When the reaction Ru(cymene)* + O* → Ru(cyclo[C(C(CH3)2)CHCHC(CH3)CHCH])* + OH* on Ru(10-11) (cymene: p-cymene) is calculated with RPBE//rev-vdW-DF2 (remark: the barrier may be too low, as DFT didn't follow the whole path), the barrier height from the separately adsorbed reactants is 1.40 eV.
When Si2Cl6 adsorbed on TiN(111) terminated by a complete O layer on the sites of the next N layer (coverage 1.08 per nm², intact) is calculated with rev-vdW-DF2 (remark: not checked against measurements; an idealized termination), the adsorption energy, defined as E(adsorbate/surface) − E(surface) − E(free adsorbate) is -0.47 eV.
We ran r²SCAN ΔSCF on r²SCAN+rVV10 geometries on a Cl atom (bonded to Ta, and to Ti of the surface; one of 4 alike) of intact adsorbed TaCl5 on bare C54-TiSi2(001) (coverage 0.64 per nm²) (remark: its lab check passed, but had no case like this; the thin slab distorts; the surface is metastable, as it has a lower form; at best metastable, as a reacted form is lower) and found that its Cl 2p3/2 binding energy (referenced to the Fermi level, calibrated to one measured line) is 198.62 eV.
We ran transition-state theory on ωB97M(2)//PBE0-D3(BJ) on the gas-phase reaction Ti(C5Me5)(OMe)3 + NH3 → Ti(C5Me5)(NH2)(OMe)2 + MeOH (remark: not checked against measurements; the saddle lies below the separated products; the barrier from the reactants' complex may be much higher) and found that its decadic logarithm of the rate per molecule (s⁻¹) at T = 200 °C with 100 Pa of the co-reactant is -5.3, its decadic logarithm of the rate per molecule (s⁻¹) at T = 300 °C with 100 Pa of the co-reactant is -4.1 and its decadic logarithm of the rate per molecule (s⁻¹) at T = 400 °C with 100 Pa of the co-reactant is -3.1.
When Al(CH3)I2* on Al-terminated Al3Ti(110) is calculated with optB88-vdW//rev-vdW-DF2 (remark: the same calculation in rev-vdW-DF2 missed its lab check on binding energies; some starts fell apart, so it may be short-lived), the adsorption free energy in the harmonic approximation at 200 °C and 10 Pa is -0.63 eV, the adsorption free energy in the harmonic approximation at 300 °C and 10 Pa is -0.36 eV and the adsorption free energy in the harmonic approximation at 400 °C and 10 Pa is -0.09 eV.
When a freestanding Hf0.5Zr0.5O2 membrane with (011) faces and 10 cation layers, derived from the polar oIII polymorph (Pca2_1) (polar axis c, Hf and Zr in alternate planes, bare) is calculated with r²SCAN+rVV10 (remark: this method missed its lab check; it may have no barrier to the lower form; only metastable), the cation interlayer relaxation Δd_1,2 vs. bulk (counted from the P+ surface) is -1.7 %, the cation interlayer relaxation Δd_2,3 vs. bulk (counted from the P+ surface) is -2.5 %, the cation interlayer relaxation Δd_3,4 vs. bulk (counted from the P+ surface) is 0.6 %, the cation interlayer relaxation Δd_4,5 vs. bulk (counted from the P+ surface) is 1.8 %, the cation interlayer relaxation Δd_5,6 vs. bulk (counted from the P+ surface) is -0.2 % and the cation interlayer relaxation Δd_6,7 vs. bulk (counted from the P+ surface) is 3.1 %.
When MoOCl4 adsorbed on a full inhibitor layer of ethanol (bound by EtOH → C2H5O* + ½ H2; 5.9 per nm²) on bare Mo(110) surface (1.54 nm² cell, gas at 10 Pa) is calculated with transition-state theory on r²SCAN+rVV10 (remark: not checked against measurements; the adsorbed precursor is ionized, so this holds only at about one per cell; with estimated vibrations), the base-10 logarithm of the equilibrium fractional coverage of the intact adsorbate at 400 °C, without reactions is 0.0.
We ran ωB97X-D3(BJ) on gaseous PdH (name: palladium monohydride) and found that its energy of zero-point vibrations is 0.123 eV and its harmonic frequency is 1981 cm^-1.